Calculated properties

With HSE06, we obtain for the F(i)–Ca(Hf) center in monoclinic HfO2 (remark: Ca_Hf–F_i can rearrange into a lower defect; F_i can rearrange into a lower defect) a complex binding energy (energy cost of separating the pair) for EF at midgap of 0.12 eV and a complex binding energy (energy cost of separating the pair) for EF at the CBM of 0.12 eV.

With PBE0, we obtain for the H(i)–Sn(Ga) center in monoclinic Ga2O3 a complex binding energy (energy cost of separating the pair) for Sn(Ga)^{+1} + H(i)^{+1} -> (Sn(Ga)–H(i))^{+2} of -0.40 eV.

Calculations on the V(Si)–V(N) center in beta-Si3N4 [P6_3/m, No. 176] with HSE06 (remark: v_Si can rearrange into a lower defect) yield a complex binding energy (energy cost of separating the pair) for V(N)^{+2} + V(Si)^{0} -> (V(N)–V(Si))^{+2} of 3.87 eV, a complex binding energy (energy cost of separating the pair) for V(N)^{+1} + V(Si)^{0} -> (V(N)–V(Si))^{+1} of 3.54 eV, a complex binding energy (energy cost of separating the pair) for V(N)^{+1} + V(Si)^{-1} -> (V(N)–V(Si))^{0} of 3.76 eV, a complex binding energy (energy cost of separating the pair) for V(N)^{+1} + V(Si)^{-2} -> (V(N)–V(Si))^{-1} of 4.14 eV and a complex binding energy (energy cost of separating the pair) for V(N)^{-1} + V(Si)^{-2} -> (V(N)–V(Si))^{-3} of 5.18 eV.

Calculations on the Si(Ga)–F(O) center in InGaZnO4 [P2/m, No. 10] (ordered alloy) with HSE06 yield a complex binding energy (energy cost of separating the pair) for EF at the VBM of -0.31 eV, a complex binding energy (energy cost of separating the pair) for EF at midgap of -0.31 eV, a complex binding energy (energy cost of separating the pair) for EF at the CBM of -0.31 eV and a complex binding energy (energy cost of separating the pair) for neutral defects of -0.31 eV.

With r2SCAN, we obtain for the O(F)–La(Ca) center in CaF2 [Fm-3m, No. 225] (remark: the host may rearrange around La_Ca–O_F(-2); the host may rearrange around La_Ca(-1)) a complex binding energy (energy cost of separating the pair) for La(Ca)^{-1} + O(F)^{-1} -> (La(Ca)–O(F))^{-2} of 0.08 eV.

Calculations on the V(P)–N(P) center in zinc-blende GaP with HSE06 (remark: N_P–v_P can rearrange into a lower defect; v_P can rearrange into a lower defect) yield a complex binding energy (energy cost of separating the pair) for N(P)^{0} + V(P)^{+3} -> (N(P)–V(P))^{+3} of 0.17 eV, a complex binding energy (energy cost of separating the pair) for N(P)^{0} + V(P)^{+1} -> (N(P)–V(P))^{+1} of 0.12 eV and a complex binding energy (energy cost of separating the pair) for N(P)^{0} + V(P)^{-1} -> (N(P)–V(P))^{-1} of 0.21 eV.

With HSE06, we obtain for the C(i)–Au(Si) center in c-Si (remark: Au_Si–C_i can rearrange into a lower defect) a complex binding energy (energy cost of separating the pair) for EF at the CBM of 1.57 eV and a complex binding energy (energy cost of separating the pair) for neutral defects of 1.44 eV.

With r2SCAN, we obtain for the Sr(Hf)–F(O) center in ordered Hf0.5Zr0.5O2 [Pc, No. 7] (ordered alloy) (remark: the host may rearrange around F_O–Sr_Hf(+1)) a complex binding energy (energy cost of separating the pair) for F(O)^{+1} + Sr(Hf)^{0} -> (F(O)–Sr(Hf))^{+1} of 0.49 eV.

Calculations on the Si(Zn)–Ag(Zn) center in wurtzite ZnO [P6_3mc, No. 186] with PBE0 yield a complex binding energy (energy cost of separating the pair) for Ag(Zn)^{0} + Si(Zn)^{+2} -> (Ag(Zn)–Si(Zn))^{+2} of 0.39 eV and a complex binding energy (energy cost of separating the pair) for Ag(Zn)^{-1} + Si(Zn)^{+2} -> (Ag(Zn)–Si(Zn))^{+1} of 1.15 eV.

With HSE06, we obtain for Li on Ga's site next to interstitial Li in wurtzite GaN [P63mc] a complex binding energy (energy cost of separating the pair) for Li(Ga)^{0} + Li(i)^{+1} -> (Li(Ga)–Li(i))^{+1} of 0.80 eV, a complex binding energy (energy cost of separating the pair) for Li(Ga)^{-1} + Li(i)^{+1} -> (Li(Ga)–Li(i))^{0} of 1.17 eV and a complex binding energy (energy cost of separating the pair) for Li(Ga)^{-2} + Li(i)^{+1} -> (Li(Ga)–Li(i))^{-1} of 1.76 eV.

With HSE06, we obtain for the V(S)–P(S) center in molybdenite (MoS2) [P6_3/mmc, No. 194] a complex binding energy (energy cost of separating the pair) for EF at the VBM of 0.18 eV, a complex binding energy (energy cost of separating the pair) for EF at midgap of 0.05 eV and a complex binding energy (energy cost of separating the pair) for neutral defects of 0.18 eV.

Calculations on the Si(La)–F(O) center in A-type La2O3 with HSE06 yield a complex binding energy (energy cost of separating the pair) for F(O)^{+1} + Si(La)^{+1} -> (F(O)–Si(La))^{+2} of 0.23 eV and a complex binding energy (energy cost of separating the pair) for F(O)^{+1} + Si(La)^{-1} -> (F(O)–Si(La))^{0} of 0.43 eV.

With r2SCAN, we obtain for the Ti(Zr)–Sr(Zr) center in monoclinic ZrO2 [P2_1/c, No. 14] (remark: the host may rearrange around Sr_Zr–Ti_Zr(0); the host may rearrange around Sr_Zr(0)) a complex binding energy (energy cost of separating the pair) for Sr(Zr)^{0} + Ti(Zr)^{0} -> (Sr(Zr)–Ti(Zr))^{0} of 0.74 eV.

Calculations on the V(Ga)–Zn(Ga) center in zinc-blende GaAs with HSE06 (remark: the host may rearrange around Zn_Ga–v_Ga(-1); Zn_Ga–v_Ga can rearrange into a lower defect; v_Ga can rearrange into a lower defect) yield a complex binding energy (energy cost of separating the pair) for Zn(Ga)^{-1} + V(Ga)^{0} -> (Zn(Ga)–V(Ga))^{-1} of 0.13 eV.

With r2SCAN, we obtain for the Nb(Ti)–Mg(Ti) center in anatase TiO2 [I4_1/amd, No. 141] a complex binding energy (energy cost of separating the pair) for Mg(Ti)^{-2} + Nb(Ti)^{+1} -> (Mg(Ti)–Nb(Ti))^{-1} of 0.21 eV.

Calculations on the Zr(Al)–Si(Al) center in alpha-Al2O3 with HSE06 (remark: some electrons of Si_Al–Zr_Al(-4) may be the host's own; some electrons of Si_Al(-3) may be the host's own) yield a complex binding energy (energy cost of separating the pair) for EF at the CBM of 1.92 eV.

With HSE06, we obtain for the Cu(i)–C(Si) center in α-quartz SiO2 [P3_221, No. 154] (remark: C_Si–Cu_i can rearrange into a lower defect) a complex binding energy (energy cost of separating the pair) for EF at the VBM of -0.06 eV, a complex binding energy (energy cost of separating the pair) for EF at midgap of 0.26 eV and a complex binding energy (energy cost of separating the pair) for neutral defects of 1.79 eV.

With r2SCAN, we obtain for the P(C)–O(C) center in cubic diamond (C) a complex binding energy (energy cost of separating the pair) for O(C)^{+1} + P(C)^{+1} -> (O(C)–P(C))^{+2} of -0.27 eV, a complex binding energy (energy cost of separating the pair) for O(C)^{0} + P(C)^{+1} -> (O(C)–P(C))^{+1} of 0.95 eV, a complex binding energy (energy cost of separating the pair) for O(C)^{-1} + P(C)^{+1} -> (O(C)–P(C))^{0} of 2.98 eV and a complex binding energy (energy cost of separating the pair) for O(C)^{-1} + P(C)^{0} -> (O(C)–P(C))^{-1} of 4.90 eV.

With r2SCAN, we obtain for interstitial O next to interstitial O in 4H-SiC [P63mc] (remark: O_i–O_i(+2) can rearrange into a lower defect) a complex binding energy (energy cost of separating the pair) for O(i)^{+1} + O(i)^{+1} -> (O(i)–O(i))^{+2} of 1.25 eV.

With r2SCAN, we obtain for the V(Ge)–F(O) center in rutile GeO2 (remark: the host may rearrange around F_O–v_Ge(0); F_O–v_Ge can rearrange into a lower defect; the host may rearrange around v_Ge(-1); v_Ge can rearrange into a lower defect) a complex binding energy (energy cost of separating the pair) for F(O)^{+1} + V(Ge)^{-1} -> (F(O)–V(Ge))^{0} of 1.76 eV.

Calculations on the V(Mg)–F(O) center in B1 MgO with HSE06 yield a complex binding energy (energy cost of separating the pair) for F(O)^{+1} + V(Mg)^{+1} -> (F(O)–V(Mg))^{+2} of 0.36 eV, a complex binding energy (energy cost of separating the pair) for F(O)^{+1} + V(Mg)^{0} -> (F(O)–V(Mg))^{+1} of 0.69 eV, a complex binding energy (energy cost of separating the pair) for F(O)^{+1} + V(Mg)^{-1} -> (F(O)–V(Mg))^{0} of 1.14 eV and a complex binding energy (energy cost of separating the pair) for F(O)^{+1} + V(Mg)^{-2} -> (F(O)–V(Mg))^{-1} of 1.45 eV.

Calculations on the N(i)–O(N) center in wurtzite AlN [P6_3mc, No. 186] with HSE06 (remark: O_N–N_i(-2) has rearranged away from the named sites) yield a complex binding energy (energy cost of separating the pair) for EF at the CBM of 3.71 eV.

With r2SCAN, we obtain for the Li(Zn)–Li(Zn) center in zinc-blende ZnSe [F-43m, No. 216] a complex binding energy (energy cost of separating the pair) for Li(Zn)^{-1} + Li(Zn)^{-1} -> (Li(Zn)–Li(Zn))^{-2} of -0.41 eV.